Calculated properties

Compound & Space group & Method & Remark & E_form [eV per atom] & expt. \\
\hline
hexagonal PtMnP & P-62m & PBE & doubtful & -0.4 & - \\
orthorhombic Fe2PbO4 & Ama2 & PBE & not the ground state & -1.1 & - \\
rhombohedral TiHfC2 & R-3m & SevenNet-l3i5 (machine-learned potential) & - & -0.9 & - \\
hexagonal VScTe4 & P-6m2 & PBE+D3(BJ) & - & -0.5 & - \\
cubic Cd3P2 & Pn-3m & optB86b-vdW & doubtful: it includes the strain energy of another functional's geometry & 0.2 & Cd3P2 (P42/nmc): formation enthalpy = -27.4 kcal/mol, or -0.238 eV/atom (298 K) \\
ScRuGe & P-62m & PBEsol & - & -0.8 & - \\
tetragonal AlGa2ScN4 & P-42m & SevenNet-l3i5 (machine-learned potential) & - & -1.0 & - \\
rhombohedral Al2Ga3Y2N7 & R3m & PET-OMAD-S+D3(BJ) (machine-learned potential) & - & -1.0 & - \\